DFT results

crystal; symmetry; functional; result
triclinic ordered La2Se2.5S0.5; No. 2; PBEsol; "ρ 4.987 g/cm³; mean nearest-neighbour distance 2.921 Å; length of lattice vector a 7.253 Å; lattice constant b 7.269 Å; lattice parameter c 7.319 Å; average distance from the La site to its 6 nearest neighbors 2.970 Å"
monoclinic LaY3O6; No. 8; r2SCAN+rVV10; mixing enthalpy with respect to C2/m Y2O3 and C2/m La2O3 19.13 meV/atom
Sr2CaSbBr2Cl; P4/mmm; optB88-vdW; cell volume per atom 34.9 Å³/atom
trigonal Na3ClBr2; No. 164; WC; reciprocal of the direction-averaged inverse hole effective mass 1.127 m0